At the PBEsol on r2SCAN geometries level, nickel impurity atoms dissolved in Ta2N (space group P-31m) (element-rich limits at μi = μi(pure element) or where a vacancy formation energy reaches zero, other compounds neglected) (remark: the same calculation in r2SCAN missed its lab check) shows an activation energy for Ta-vacancy-mediated diffusion at equilibrium under Ta-rich conditions, referenced to the most stable site of 5.67 eV and an equilibrium Ea for Ta-vacancy-assisted diffusion from the ground-state site, N-rich of 4.08 eV.